Simulation summary

We ran r²SCAN on Cu₂Sc₃Zn₃ (#189) and found that its lattice constant a is 6.691 Å and its lattice constant c is 3.538 Å.
We ran GGA-PBEsol on the (001) surface of RbBeI3 (C2/m) (18.0 Å film) and found that its surface energy is 0.04 J/m2.
We ran GGA-PBEsol on the (110) surface of B2 TiRu (Pm-3m) (10.8 Å film) and found that its work function is 4.59 eV.
When a (112̄0)-oriented surface of H₂SSeY₂ (#164) (film thickness 5.6 Å) is calculated with HISS, the calculated band gap is 3.03 eV.
We ran r²SCAN on a (010)-oriented surface of Br₂Ca₃O₄Si (#2) (film thickness 14.6 Å) and found that its surface energy is 0.53 J/m2.
We ran HSE on a (111)-oriented surface of NNi₆Pd₂ (#225) (film thickness 16.9 Å) (remark: doubtful: it includes the strain energy of another functional's geometry) and found that its surface energy is 1.72 J/m2.
We ran GGA-PBEsol on HfSc₃ (#59) and found that its volume is 22.8 Å³/atom.
When a Ge_Ga center in GaNTi₂ MAX phase (sublattice concentration 1/8) is calculated with r2SCAN+rVV10, the density of states within about 0.4 eV of the Fermi level is 0.412 states/eV per atom.
We ran HSE on a (110)-oriented surface of AlNiP (#216) (film thickness 3.8 Å) (remark: doubtful: it includes the strain energy of another functional's geometry) and found that its surface energy is 1.27 J/m2.
When Ni2Cu2AlIn2 (Amm2) is calculated with r2SCAN+rVV10 (remark: doubtful: it includes the strain energy of another functional's geometry), the formation energy is -0.11 eV/atom.
When a Fe_Mg center in magnesium aluminate (#141) (sublattice concentration 1/4) is calculated with PBEsol+SOC (remark: doubtful), the calculated widest gap near the Fermi level is 1.754 eV.
When a 2D sheet of I₆Na₂U (#148) (1 layer thick) is calculated with TASK, the electron affinity is 5.31 eV.
We ran r²SCAN on Cl₅Rb₂STa (#107) and found that its lattice constant a is 7.042 Å and its lattice constant c is 10.44 Å.
When a neutral P vacancy (site 3 of 3) in In4NP3 (P3m1) (32-atom cell, from the pure elements) is calculated with PBEsol+D3(BJ) (remark: doubtful: it includes the strain energy of another functional's geometry), the formation energy is 2.14 eV.
When Zr2PtNi (Pmn21) is calculated with r²SCAN, the density is 10.09 g/cm³, the mean distance to the nearest neighbour is 2.732 Å, the lattice constant a is 4.225 Å, the lattice constant b is 6.340 Å, the lattice constant c is 5.358 Å and the mean distance from Ni to its 9 nearest neighbours is 2.768 Å.
Measurements on undoped Ca3V2O8 (R3c) find an optical gap of 3.5 eV (fundamental absorption boundary, optical absorption). We ran HISS on Sn substituting for V in Ca3V2O8 (C2/m) (1 in 8) (remark: doubtful) and found that its calculated widest gap near the Fermi level is 3.491 eV.
We ran GGA-PBEsol on a neutral Ni_Pt center in CaNiO₈Pt₃ (#166) (26-atom supercell, elemental reference states) and found that its formation energy is -0.50 eV.
We ran r²SCAN on a neutral Oᵢ center in Nb₂PtSe₆ (#12) (27-atom supercell, elemental reference states) (remark: doubtful: it includes the strain energy of another functional's geometry) and found that its formation energy is -0.29 eV.
When Mg₂Pd₃Si (#166) is calculated with GGA-PBEsol, the density of states within about 0.4 eV of the Fermi level is 0.260 states/eV per atom.
When Mn₂S₆Ti (#164) is calculated with optB88-vdW+U, the density of states within about 0.4 eV of the Fermi level is 0.283 states/eV per atom, the spin polarisation near the Fermi level is 57.08 % and the largest spin moment on one atom is 3.590 μB.
When a Mo_Ga center in WZ gallium arsenide (sublattice concentration 1/18) is calculated with BEEF-vdW (remark: doubtful: it includes the strain energy of another functional's geometry), the substitution energy is 2.67 eV.
We ran r2SCAN+rVV10 on an Ag_Zn center in ISbZn (#15) (sublattice concentration 1/10) and found that its calculated widest gap near the Fermi level is 0.452 eV and its calculated gap between filled and empty levels is 0.000 eV.
We ran GGA-PBEsol on a Pb_Ga center in GaGeMn (#129) (sublattice concentration 1/8) and found that its density of states within about 0.4 eV of the Fermi level is 0.602 states/eV per atom, its spin polarisation near the Fermi level is -41.81 % and its largest spin moment on one atom is 1.969 μB.
We ran TM on Br substituting for S in LaAuSTe (Pbcm) (1 in 8) (remark: doubtful: it includes the strain energy of another functional's geometry) and found that its substitution energy is 0.59 eV.
When the (100) surface of FrCuO2 (Cmcm) (13.7 Å film) is calculated with r2SCAN+D4, the ionization energy is 3.69 eV.
When Ca₆HfS₃Se₅ (#42) is calculated with GW (G₀W₀@r2SCAN), the calculated band gap is 3.69 eV.
When a (101̄0)-oriented surface of OPb₂Ti₆ (#164) (film thickness 5.1 Å) is calculated with r2SCAN+rVV10, the work function is 4.08 eV.
We ran GGA-PBEsol on TaNb3W8 (Cm) and found that its bulk modulus is 276 GPa.
When a neutral Scᵢ center in InS₄Sc₈ (#87) (26-atom supercell, elemental reference states) is calculated with r²SCAN, the formation energy is 3.01 eV.
When Al₆CoGa₂ (#71) is calculated with HSE, the calculated band gap is 0.00 eV.
We ran r2SCAN+D3(BJ)-ATM on a neutral Sᵢ center in ordered In₀.₇₅Ga₀.₂₅Se₀.₅S₀.₅ (#8) (24-atom supercell, elemental reference states) (remark: doubtful: it includes the strain energy of another functional's geometry) and found that its formation energy is 1.09 eV.
When I₅InTl₄ (#71) is calculated with PET-OMAD-S (machine-learned potential), the volume is 40.3 Å³/atom.